Rh3PdSn2 (space group Pmc21); r2SCAN; number of electrons in occupied 4d states per Rh atom: 8.5; barycentre of the filled part of the Rh 4d band referenced to the Fermi energy: -2.34 eV; number of electrons in occupied 4d states per Pd atom: 9.3; barycentre of the filled part of the Pd 4d band referenced to the Fermi energy: -3.07 eV; number of electrons in occupied 5s states per Sn atom: 1.3; barycentre of the filled part of the Sn 5s band referenced to the Fermi energy: -8.41 eV
AlLa6Te5 (space group C2/m, no. 12); r2SCAN+rVV10; average net Bader charge per La atom: 1.47 e; average net Bader charge per Al atom: -1.75 e; average net Bader charge per Te atom: -1.41 e